Task: estimate the ωB97M-V/SMD//B3LYP-D4 with no outer waters result for the aqueous conversion of [Ru(C2H4N4)(H2O)5]³⁺ (octahedral, doublet, ligand bound by 1 ring N, protonated at ring N) to [Ru(C2H5N4)(OH)(H2O)4]³⁺ (octahedral, doublet, ligand bound by 1 ring N, protonated at ring N ×2) (balanced by liquid water; ligand, in any protonation state: 3-amino-1,2,4-triazole) (remark: not checked against measurements).
Answer: Gibbs energy change under standard-state conditions at 25 °C 4.7 kJ/mol

Task: estimate the ωB97M-V/SMD//B3LYP-D4 with 12 explicit outer waters and a learned potential's vibrations result for the aqueous conversion of [Bi(C6H5N3)(OH)(H2O)6]²⁺ (dodecahedral, singlet, ligand bound by 1 ring N, protonated at ring N) to [Bi(C6H5N3)(OH)(H2O)4]²⁺ (pentagonal pyramidal, singlet, ligand bound by 1 ring N, protonated at ring N) (balanced by liquid water; ligand, in any protonation state: benzotriazole) (remark: not checked against measurements; unsure by about 10 kJ/mol).
Answer: Gibbs energy change under standard-state conditions at 25 °C 9.0 kJ/mol

Task: estimate the PBE0-D3(BJ)/SMD//B3LYP-D4 with no outer waters result for the aqueous conversion of [Cu(C3H6NO3)(H2O)4]⁺ (octahedral, doublet, ligand bound by 1 amine N and 1 carboxyl O, protonated at alcohol O) to [Cu(C3H6NO3)(H2O)2]⁺ (square pyramidal, doublet, ligand bound by 1 alcohol OH, 1 amine N and 1 carboxyl O, protonated at coordinated alcohol O) (balanced by liquid water; ligand, in any protonation state: L-serinate) (remark: not checked against measurements).
Answer: Gibbs energy change under standard-state conditions at 25 °C 2.1 kJ/mol

Task: estimate the r²SCAN-D4/SMD//B3LYP-D4 with no outer waters result for the aqueous conversion of [Cu(C6H5O7)(OH)(H2O)]²⁻ (distorted square pyramidal, doublet, ligand bound by 1 alcohol OH and 2 carboxyl O, protonated at coordinated alcohol O) to [Cu(C6H5O7)(OH)(H2O)2]²⁻ (square pyramidal, doublet, ligand bound by 1 alcohol OH and 1 carboxyl O, protonated at coordinated alcohol O) (balanced by liquid water; ligand, in any protonation state: citrate) (remark: not checked against measurements).
Answer: Gibbs energy change under standard-state conditions at 25 °C 12.1 kJ/mol

Q: What does r²SCAN-D4/SMD//B3LYP-D4 with no outer waters give for the aqueous conversion of [Mo(OH)5(H2O)]⁻ (distorted octahedral, triplet) to [MoO(OH)3(H2O)]⁻ (trigonal bipyramidal, singlet) (balanced with H2O(l)) (remark: not checked against measurements)?
A: The Gibbs energy change under standard-state conditions at 25 °C is 30.6 kJ/mol.

Task: estimate the PBE0-D3(BJ)/SMD//B3LYP-D4 with no outer waters result for the aqueous conversion of [Al(HSO3)(OH)(H2O)4]⁺ (octahedral, singlet, ligand bound by 1 O, protonated at O) to [Al(SO3)(H2O)5]⁺ (octahedral, singlet, ligand bound by 1 O) (balanced by liquid water; ligand, in any protonation state: sulfite) (remark: not checked against measurements).
Answer: Gibbs energy change under standard-state conditions at 25 °C -1.0 kJ/mol

Task: estimate the PBE0-D3(BJ)/SMD//B3LYP-D4 with no outer waters result for the aqueous conversion of [Cu(HPO4)(H2O)4] (square pyramidal, doublet, ligand bound by 1 phosphoryl O, protonated at phosphoryl O) to [Cu(HPO4)(H2O)4] (octahedral, doublet, ligand bound by 2 phosphoryl O, protonated at phosphoryl O) (ligand, in any protonation state: phosphate) (remark: not checked against measurements).
Answer: Gibbs energy change under standard-state conditions at 25 °C 6.6 kJ/mol

Task: estimate the ωB97M-V/SMD//B3LYP-D4 with 12 explicit outer waters and a learned potential's vibrations result for the aqueous conversion of [FeF3(OH)(H2O)2]²⁻ (octahedral, quintet) to [FeF3(OH)]²⁻ (tetrahedral, quintet) (balanced with H2O(l)) (remark: not checked against measurements; unsure by about 10 kJ/mol).
Answer: Gibbs energy change under standard-state conditions at 25 °C 40.0 kJ/mol

Task: estimate the r²SCAN-D4/SMD//B3LYP-D4 with no outer waters result for the aqueous conversion of [Cu(C2H3N3)(H2O)5]²⁺ (octahedral, doublet, ligand bound by 1 ring N, protonated at ring N) to [Cu(C2H3N3)(H2O)3]²⁺ (square planar, doublet, ligand bound by 1 ring N, protonated at ring N) (balanced by liquid water; ligand, in any protonation state: 1,2,3-triazole) (remark: not checked against measurements).
Answer: Gibbs energy change under standard-state conditions at 25 °C 29.6 kJ/mol

Q: What does r²SCAN-D4/SMD//B3LYP-D4 with no outer waters give for the aqueous conversion of [Cd(H2PO4)(H2O)5]⁺ (octahedral, singlet, ligand bound by 1 phosphoryl O, protonated at phosphoryl O ×2) to [Cd(H2PO4)(H2O)6]⁺ (pentagonal bipyramidal, singlet, ligand bound by 1 phosphoryl O, protonated at phosphoryl O ×2) (balanced by liquid water; ligand, in any protonation state: phosphate) (remark: not checked against measurements)?
A: The Gibbs energy change under standard-state conditions at 25 °C is 13.4 kJ/mol.

Task: estimate the r²SCAN-D4/SMD//B3LYP-D4 with no outer waters result for the conversion of singlet octahedral [MgCl(H2O)5]⁺ to singlet trigonal bipyramidal [MgCl(H2O)4]⁺ in aqueous solution (balanced with H2O(l)) (remark: not checked against measurements).
Answer: Gibbs energy change under standard-state conditions at 25 °C 15.0 kJ/mol

Task: estimate the PBE0-D3(BJ)/SMD//B3LYP-D4 with no outer waters result for the aqueous conversion of [Ga(C3H5NO2S)(H2O)3]⁺ (octahedral, singlet, ligand bound by 1 amine N, 1 carboxyl O and 1 thiol S) to [Ga(C3H6NO2S)(OH)(H2O)2]⁺ (trigonal bipyramidal, singlet, ligand bound by 1 carboxyl O and 1 thiol S, protonated at amine N) (balanced by liquid water; ligand, in any protonation state: L-cysteinate) (remark: not checked against measurements).
Answer: Gibbs energy change under standard-state conditions at 25 °C 7.4 kJ/mol

Task: estimate the PBE0-D3(BJ)/SMD//B3LYP-D4 with no outer waters result for the aqueous conversion of [Cu(P2O7)(H2O)4]²⁻ (octahedral, doublet, ligand bound by 2 phosphoryl O) to [Cu(HP2O7)(OH)(H2O)2]²⁻ (square pyramidal, doublet, ligand bound by 2 phosphoryl O, protonated at phosphoryl O) (balanced by liquid water; ligand, in any protonation state: pyrophosphate) (remark: not checked against measurements).
Answer: Gibbs energy change under standard-state conditions at 25 °C 8.1 kJ/mol

Q: What does ωB97M-V/SMD//B3LYP-D4 with no outer waters give for the aqueous conversion of [Al(C2H5NO2)(OH)(H2O)4]²⁺ (octahedral, singlet, ligand bound by 1 carboxyl O, protonated at amine N) to [Al(C2H4NO2)(H2O)4]²⁺ (octahedral, singlet, ligand bound by 1 amine N and 1 carboxyl O) (balanced by liquid water; ligand, in any protonation state: glycinate) (remark: not checked against measurements)?
A: The Gibbs energy change under standard-state conditions at 25 °C is -2.6 kJ/mol.

Task: estimate the PBE0-D3(BJ)/SMD//B3LYP-D4 with no outer waters result for the aqueous conversion of [YCl2(OH)(H2O)4] (pentagonal bipyramidal, singlet) to [YCl2(OH)(H2O)3] (octahedral, singlet) (balanced by liquid water) (remark: not checked against measurements).
Answer: Gibbs energy change under standard-state conditions at 25 °C -6.0 kJ/mol

Task: estimate the PBE0-D3(BJ)/SMD//B3LYP-D4 with no outer waters result for the aqueous conversion of [Co(C2H4NO2)(H2O)4]²⁺ (octahedral, singlet, ligand bound by 1 amine N and 1 carboxyl O) to [Co(C2H4NO2)(H2O)5]²⁺ (octahedral, quintet, ligand bound by 1 carboxyl O) (balanced by liquid water; ligand, in any protonation state: glycinate) (remark: not checked against measurements).
Answer: Gibbs energy change under standard-state conditions at 25 °C 18.5 kJ/mol

Q: What does ωB97M-V/SMD//B3LYP-D4 with no outer waters give for the aqueous conversion of [VCl(H2O)5]²⁺ (octahedral, triplet) to [VCl(H2O)6]²⁺ (capped trigonal prismatic, triplet) (balanced by liquid water) (remark: not checked against measurements)?
A: The Gibbs energy change under standard-state conditions at 25 °C is 38.6 kJ/mol.

Q: What does LC-ωPBE-D3(BJ)/SMD//B3LYP-D4 with no outer waters give for the aqueous conversion of [Ce(H3SiO4)(H2O)7]³⁺ (square antiprismatic, singlet, ligand bound by 1 O, protonated at O ×3) to [Ce(H3SiO4)(H2O)8]³⁺ (tricapped trigonal prismatic, singlet, ligand bound by 1 O, protonated at O ×3) (balanced by liquid water; ligand, in any protonation state: silicate) (remark: not checked against measurements)?
A: The Gibbs energy change under standard-state conditions at 25 °C is 14.2 kJ/mol.

Q: What does PBE0-D3(BJ)/SMD//B3LYP-D4 with no outer waters give for the aqueous conversion of [TiO(C4H2O4)(H2O)3] (distorted octahedral, singlet, ligand bound by 2 carboxyl O) to [TiO(C4H3O4)(OH)(H2O)3] (octahedral, singlet, ligand bound by 1 carboxyl O, protonated at carboxyl O) (balanced by liquid water; ligand, in any protonation state: maleate) (remark: not checked against measurements)?
A: The Gibbs energy change under standard-state conditions at 25 °C is 8.1 kJ/mol.

Task: estimate the LC-ωPBE-D3(BJ)/SMD//B3LYP-D4 with no outer waters result for the aqueous conversion of [Ca(C2H6O7P2)(H2O)5] (capped trigonal prismatic, singlet, ligand bound by 2 phosphoryl O, protonated at alcohol O and phosphoryl O ×2) to [Ca(C2H6O7P2)(H2O)6] (dodecahedral, singlet, ligand bound by 2 phosphoryl O, protonated at alcohol O and phosphoryl O ×2) (balanced by liquid water; ligand, in any protonation state: 1-hydroxyethane-1,1-diphosphonate) (remark: not checked against measurements).
Answer: Gibbs energy change under standard-state conditions at 25 °C 8.2 kJ/mol

Task: estimate the LC-ωPBE-D3(BJ)/SMD//B3LYP-D4 with no outer waters result for the aqueous conversion of [Fe(C2H4NO2)2(H2O)2]⁺ (octahedral, sextet, ligand bound by 2 amine N and 2 carboxyl O) to [Fe(C2H4NO2)(C2H5NO2)(OH)(H2O)3]⁺ (octahedral, sextet, ligand bound by 1 amine N and 1 carboxyl O, protonated at amine N) (balanced by liquid water; ligand, in any protonation state: glycinate) (remark: not checked against measurements).
Answer: Gibbs energy change under standard-state conditions at 25 °C 38.3 kJ/mol

Q: What does ωB97M-V/SMD//B3LYP-D4 with no outer waters give for the aqueous conversion of [Al(C2H3O2)3(H2O)3] (octahedral, singlet, ligand bound by 3 carboxyl O) to [Al(C2H3O2)3(H2O)2] (octahedral, singlet, ligand bound by 4 carboxyl O) (balanced by liquid water; ligand, in any protonation state: acetate) (remark: not checked against measurements)?
A: The Gibbs energy change under standard-state conditions at 25 °C is 3.0 kJ/mol.

Task: estimate the ωB97M-V/SMD//B3LYP-D4 with no outer waters result for the aqueous conversion of [Ga(C7H5O2)(H2O)5]²⁺ (octahedral, singlet, ligand bound by 1 carboxyl O) to [Ga(C7H5O2)(H2O)4]²⁺ (octahedral, singlet, ligand bound by 2 carboxyl O) (balanced by liquid water; ligand, in any protonation state: benzoate) (remark: not checked against measurements).
Answer: Gibbs energy change under standard-state conditions at 25 °C 15.0 kJ/mol

Q: What does LC-ωPBE-D3(BJ)/SMD//B3LYP-D4 with no outer waters give for the aqueous conversion of [Zn(H2NSO3)(H2O)5]⁺ (octahedral, singlet, ligand bound by 1 amide N) to [Zn(H2NSO3)(H2O)4]⁺ (trigonal bipyramidal, singlet, ligand bound by 1 amide N) (balanced by liquid water; ligand, in any protonation state: sulfamate) (remark: not checked against measurements)?
A: The Gibbs energy change under standard-state conditions at 25 °C is 9.0 kJ/mol.

Q: What does ωB97M-V/SMD//B3LYP-D4 with no outer waters give for the aqueous conversion of [Ni(OH)(H2O)5]⁺ (octahedral, triplet) to [Ni(OH)(H2O)4]⁺ (square pyramidal, triplet) (balanced by liquid water) (remark: not checked against measurements)?
A: The Gibbs energy change under standard-state conditions at 25 °C is 20.7 kJ/mol.

Task: estimate the LC-ωPBE-D3(BJ)/SMD//B3LYP-D4 with no outer waters result for the aqueous conversion of [Ce(HO2)(H2O)6]²⁺ (distorted square antiprismatic, doublet, ligand bound by 1 O and 1 OH, protonated at coordinated O) to [Ce(HO2)(H2O)7]²⁺ (capped square antiprismatic, doublet, ligand bound by 1 O and 1 OH, protonated at coordinated O) (balanced by liquid water; ligand, in any protonation state: peroxide) (remark: not checked against measurements).
Answer: Gibbs energy change under standard-state conditions at 25 °C 3.0 kJ/mol

Q: What does r²SCAN-D4/SMD//B3LYP-D4 with no outer waters give for the aqueous conversion of [VOCl(OH)2(H2O)]⁻ (trigonal bipyramidal, doublet) to [VOCl(OH)2]⁻ (tetrahedral, doublet) (balanced with H2O(l)) (remark: not checked against measurements)?
A: The Gibbs energy change under standard-state conditions at 25 °C is 16.2 kJ/mol.

Q: What does ωB97M-V/SMD//B3LYP-D4 with 12 explicit outer waters and a learned potential's vibrations give for the aqueous conversion of [Cu(NH3)3(H2O)2]²⁺ (square pyramidal, doublet) to [Cu(NH3)3(H2O)3]²⁺ (octahedral, doublet) (balanced by liquid water) (remark: not checked against measurements; unsure by about 10 kJ/mol)?
A: The Gibbs energy change under standard-state conditions at 25 °C is 0.0 kJ/mol.

Task: estimate the r²SCAN-D4/SMD//B3LYP-D4 with no outer waters result for the aqueous conversion of [TiO(C2H4O2)(H2O)4]²⁺ (distorted octahedral, singlet, ligand bound by 1 carboxyl O, protonated at carboxyl O) to [Ti(C2H4O2)(OH)2(H2O)3]²⁺ (octahedral, singlet, ligand bound by 1 carboxyl O, protonated at carboxyl O) (balanced by liquid water; ligand, in any protonation state: acetate) (remark: not checked against measurements).
Answer: Gibbs energy change under standard-state conditions at 25 °C -2.7 kJ/mol

Task: estimate the ωB97M-V/SMD//B3LYP-D4 with no outer waters result for the aqueous-phase transformation of the distorted octahedral complex [NbOF(OH)2(H2O)2] into the trigonal bipyramidal complex [NbOF(OH)2(H2O)] (both singlets) (balanced with H2O(l)) (remark: not checked against measurements).
Answer: Gibbs energy change under standard-state conditions at 25 °C 16.0 kJ/mol

Q: What does PBE0-D3(BJ)/SMD//B3LYP-D4 with no outer waters give for the aqueous conversion of [Ni(C2H3O2)2(H2O)3] (distorted octahedral, triplet, ligand bound by 3 carboxyl O) to [Ni(C2H3O2)2(H2O)4] (octahedral, triplet, ligand bound by 2 carboxyl O) (balanced by liquid water; ligand, in any protonation state: acetate) (remark: not checked against measurements)?
A: The Gibbs energy change under standard-state conditions at 25 °C is -0.3 kJ/mol.

Task: estimate the ωB97M-V/SMD//B3LYP-D4 with no outer waters result for the aqueous conversion of [FeF(OH)(H2O)4] (octahedral, quintet) to [FeF(OH)(H2O)2] (tetrahedral, quintet) (balanced with H2O(l)) (remark: not checked against measurements).
Answer: Gibbs energy change under standard-state conditions at 25 °C 0.0 kJ/mol